Calculated properties

| Compound | Symmetry | Case | observed | Functional | Result |
|---|---|---|---|---|---|
| LiGaSi₂O₆ | C2/c | - | - | DFT (r2SCAN) | formation energy -2.71 eV/atom |
| Cd₄Zn₄S₇Te | Pm | neutral Te antisite on the Cd site (Te_Cd) (site 4 of 4), 32-atom supercell, referenced to the pure elements | - | DFT (PBEsol) | formation energy 2.90 eV |
| RbCl₂F | P4/mmm | (110) face, 14.0 Å thick film | - | DFT (PBEsol) | surface energy γ 0.08 J m⁻² |
| orthorhombic silicon(IV) selenide | - | Mo atom occupying a Si lattice site (Mo_Si), 1-in-12 replacement | undoped SiSe2 (phase not stated): band gap = 2.4 eV | mBEEF | calculated largest eigenvalue gap in the neighborhood of the Fermi level 0.969 eV; calculated HOMO-LUMO gap 0.636 eV |